First-principles data

a-InGaZnO4 obtained at a quenching rate of 270 K ps⁻¹, O atom (bonded to 1 In and 2 Ga; 3.01 Å from the defect) at an O vacancy holding one H (charge -1; as H on metal; the missing O was bonded to 1 In, 1 Ga and 2 Zn; nearest metals Ga at 1.9 Å, Zn at 2.4 Å, Zn at 2.5 Å, In at 2.9 Å and Ga at 3.4 Å) / HSE06 on r2SCAN geometries (remark: such values missed their lab check; a learned potential made the glass; it may ionize in a larger cell; metals trap two of the electrons, and in HSE06 such forms are almost never as stable as charge +1) / ¹⁷O quadrupolar coupling constant C_Q 5.26 MHz